First-principles data

r2SCAN on r2SCAN+rVV10 geometries gives intact adsorbed TiI4 on am-Al2O3 with a surface OH concentration of 7.2 per nm² (coverage 0.90 per nm²) (remark: one small patch, and a learned potential made the glass; the surface is metastable, as it has a lower form; partly dissociated, with a bond stretched by over 18%; a bond of the surface opens) an adsorbate-induced vacuum level shift relative to the adsorbate-free surface of 1.26 eV.
r2SCAN on r2SCAN+rVV10 geometries predicts that reacted NiCp2 (inserted into a surface Si-Si bond) on H/Si(100)-(2×1) (1 ML, one H per dimer atom) (coverage 0.85 per nm²) (remark: other products may be lower) has an adsorbate-induced vacuum level shift relative to the adsorbate-free surface of -0.20 eV.
r2SCAN on r2SCAN+rVV10 geometries predicts that the adsorbed product of the step O-AlMe(OiPr)* + H2O → O-Al(OH)(OiPr)* + CH4 (earlier: AlMe2(OiPr) monomer binds at O-H and loses Me as CH4) on am-InGaZnO4 with a surface OH concentration of 6.9 per nm² (coverage 0.86 per nm²) (remark: one small patch, and a learned potential made the glass; the surface is metastable, as it has a lower form; the product may have lower forms) has an adsorbate-induced vacuum level shift relative to the adsorbate-free surface of 0.06 eV.
r2SCAN on r2SCAN+rVV10 geometries gives intact adsorbed H2O on dried amorphous SiO2 surface with strained, exposed Si and a free OH density of 1.4 nm⁻² (coverage 0.69 per nm²) (remark: one small patch, and a learned potential made the glass; the surface is metastable, as it has a lower form; at best metastable, as a reacted form is lower) an adsorbate-induced vacuum level shift relative to the adsorbate-free surface of -0.46 eV.